hexagonal B10Mg3Ti2 (P6/mmm) by DFT-r2SCAN → theoretical density 3.35 g/cm³, E_hull (compound itself excluded from the hull) 5 meV atom⁻¹, cohesive energy of the solid 5.64 eV atom⁻¹, electronic density of states at the Fermi level N(EF) 0.13 per eV per atom
vacancy-ordered double perovskite rubidium hexachlorotitanate(IV) (Fm-3m) by r2SCAN+rVV10 → theoretical density 3.00 g/cm³, E_hull (compound itself excluded from the hull) -130 meV atom⁻¹, cohesive energy of the solid 3.80 eV atom⁻¹ [experiment: density 2.92 g/cm³ (298 K)]
rhombohedral PbSnTe2 (R-3m) by r2SCAN+rVV10 → theoretical density 7.31 g/cm³, E_hull (compound itself excluded from the hull) 5 meV atom⁻¹, cohesive energy of the solid 3.28 eV atom⁻¹
cubic Be2Zn (Fd-3m) by DFT-r2SCAN → theoretical density 4.70 g/cm³, cohesive energy of the solid 2.98 eV atom⁻¹, electronic density of states at the Fermi level N(EF) 0.112 per eV per atom
TlRhO3 (R3c) by DFT-r2SCAN → theoretical density 10.06 g/cm³, cohesive energy of the solid 4.04 eV atom⁻¹
trigonal AgBiPbSe3 (P3m1) by r2SCAN+rVV10 → theoretical density 8.09 g/cm³, E_hull (compound itself excluded from the hull) 17 meV atom⁻¹, cohesive energy of the solid 3.25 eV atom⁻¹
orthorhombic Ge23Si4 (Imma) by r2SCAN+rVV10 → theoretical density 4.94 g/cm³, E_hull (compound itself excluded from the hull) 4 meV atom⁻¹, cohesive energy of the solid 4.17 eV atom⁻¹, electronic density of states at the Fermi level N(EF) 0.00 per eV per atom
NaCdF3 (R-3) by DFT-r2SCAN → theoretical density 4.30 g/cm³, cohesive energy of the solid 3.60 eV atom⁻¹
tetragonal lithium tetrahydroborate (I-4) by DFT-r2SCAN → theoretical density 0.72 g/cm³, E_hull (compound itself excluded from the hull) 24 meV atom⁻¹, cohesive energy of the solid 3.20 eV atom⁻¹ [experiment: LiBH4 (Pnma): density 0.666 g/cm³]
monoclinic Li3O6SbTi (C2) by DFT-r2SCAN → theoretical density 4.21 g/cm³, cohesive energy of the solid 5.00 eV atom⁻¹
orthorhombic Bi6Li5 (Immm) by r2SCAN+rVV10 → theoretical density 7.84 g/cm³, E_hull (compound itself excluded from the hull) 37 meV atom⁻¹, cohesive energy of the solid 2.47 eV atom⁻¹, electronic density of states at the Fermi level N(EF) 0.37 per eV per atom
ScAuAl (P-62c) by DFT-r2SCAN → theoretical density 8.09 g/cm³, E_hull (compound itself excluded from the hull) -94 meV atom⁻¹, cohesive energy of the solid 4.51 eV atom⁻¹, electronic density of states at the Fermi level N(EF) 0.40 per eV per atom
cubic O4Sc2Zn (Fd-3m) by DFT-r2SCAN → theoretical density 4.38 g/cm³, E_hull (compound itself excluded from the hull) 41 meV atom⁻¹, cohesive energy of the solid 6.17 eV atom⁻¹
K2Te (Fm-3m) by r2SCAN+rVV10 → theoretical density 2.55 g/cm³, E_hull (compound itself excluded from the hull) -159 meV atom⁻¹, cohesive energy of the solid 2.65 eV atom⁻¹ [experiment: density 2.51 g/cm³ (fluorite, X-ray), cohesive energy 2.52 eV per atom (heats of formation)]
hexagonal lead fluorochloride (P-62m) by r2SCAN+rVV10 → theoretical density 7.41 g/cm³, E_hull (compound itself excluded from the hull) 97 meV atom⁻¹, cohesive energy of the solid 3.76 eV atom⁻¹ [experiment: PbClF (matlockite, P4/nmm): density 7.05 g/cm³]
monoclinic NaP2SbSe6 (P2_1) by DFT-r2SCAN → theoretical density 4.21 g/cm³, E_hull (compound itself excluded from the hull) 10 meV atom⁻¹, cohesive energy of the solid 2.95 eV atom⁻¹